{"formula": "Cu2ZnSnS4", "sg": "I-4", "case": "Pd substituting for Zn, 1 in 4", "xc": "r2SCAN", "remark": "doubtful: the moment doesn't fit the electron count, so bands are partly filled on this k-mesh", "total magnetization of the cell [μB]": 0.593, "maximum local spin moment [μB]": 0.185}
{"formula": "Ba2SrAg6", "sg": "P-31m", "case": "neutral Ba vacancy, 27-atom cell", "xc": "r2SCAN", "density of states N(E) averaged over approximately E_F ± 0.4 eV [states/eV per atom]": 0.352}
{"formula": "trigonal Al2NiTi", "sg": "No. 156", "case": "(11-20) face, 8.4 Å thin film", "xc": "r2SCAN", "average nearest-neighbor distance ⟨d_NN⟩ [angstrom]": 2.441, "distance between the top and bottom atomic planes of the slab [angstrom]": 7.088, "minimum atomic pair distance r_min [angstrom]": 2.329}
{"formula": "Cu2AlS3", "sg": "Cc", "case": "Ga substituting for Al, 1 in 6", "xc": "HSE06", "density of states N(E) averaged over approximately E_F ± 0.4 eV [states/eV per atom]": 0.391}
{"formula": "orthorhombic CrWB", "sg": "No. 71", "xc": "PBEsol", "mean atomic volume [A^3/atom]": 10.7}
{"formula": "ScGeTaO6", "sg": "P42nm", "case": "(100) surface, 9.3 Å film", "xc": "LDA", "calculated E_g [eV]": 2.36}
{"formula": "hexagonal HfSc2B6", "sg": "No. 191", "case": "(10-10) face, 9.4 Å thin film", "xc": "r2SCAN", "surface energy σ [J m⁻²]": 3.15}
{"formula": "defect chalcopyrite zinc aluminum telluride", "case": "Fe substituting for Zn, substituted fraction x = 1/5", "xc": "PBEsol", "total magnetization of the cell [μB]": 4, "maximum local spin moment [μB]": 3.076}
{"formula": "monoclinic Sc5SeS5", "sg": "No. 12", "case": "(100) face, 5.5 Å thin film", "xc": "LDA", "density of states N(E) averaged over approximately E_F ± 0.2 eV [states/eV per atom]": 0.424}
{"formula": "monoclinic zinc tungstate", "case": "Cu substituting for W, substituted fraction x = 1/4", "xc": "SOGGA", "total magnetization of the cell [μB]": 1.07, "maximum local spin moment [μB]": 0.390}
{"formula": "Bi2Si3O9", "sg": "P63/m", "case": "Er substituting for Bi, 1 in 4", "xc": "r2SCAN", "substitution energy E_sub [eV]": -6.43}
{"formula": "CuAuF5", "sg": "C2/c", "case": "neutral F vacancy (next to 1 Au), 28-atom cell, from the pure elements", "xc": "HSE06", "remark": "doubtful: it includes the strain energy of another functional's geometry", "formation energy E_f [eV]": 2.03}
{"formula": "Ca3AsP2", "sg": "P-62m", "case": "neutral P vacancy, 36-atom cell", "xc": "r2SCAN", "maximum host-atom displacement [angstrom]": 0.198}
{"formula": "Ti4InN2Se", "sg": "Amm2", "xc": "PBEsol", "mean atomic volume [A^3/atom]": 13.4}
{"formula": "monoclinic AgBS2", "sg": "No. 4", "xc": "PBEsol", "remark": "doubtful", "hole effective mass (harmonic mean over directions) [m0]": 1.409}
{"formula": "Ti3Si2", "sg": "P4/mbm", "case": "neutral Ti vacancy (6-fold site), 30-atom cell, Ti-rich", "xc": "r2SCAN", "formation energy E_f [eV]": 3.75}